adsorbate-free Si(001)-(2×1), reaction SiH4(g) → SiH3* + H* (dissociative adsorption; SiH3 goes to the Ge atom and H to the Si atom) at the two atoms of one dimer (bare Si and bare Ge), lateral cell area of 2.36 nm² by RPBE//r²SCAN+rVV10 (remark: r2SCAN+rVV10 missed its lab check on barriers) → activation energy from the adsorbed state 0.30 eV, ΔE_TS with reactants at infinite separation as reference 0.43 eV, reverse activation energy 1.73 eV, overall kinetic barrier (largest cumulative energy climb between any state and a later one) 0.43 eV
α-cristobalite SiO2(101) with 4.9 single silanols per nm², etch step (*O)3SiF + HCOOH(g) → (*O)2SiF(OCHO) + *OH (HCOOH breaking the Si-O back bond), 1.63 nm² cell by r²SCAN+rVV10 (remark: this method missed its lab check on barriers) → activation energy from the adsorbed state 1.38 eV, saddle-point energy relative to the separated-reactant asymptote 0.67 eV, reverse activation energy 0.12 eV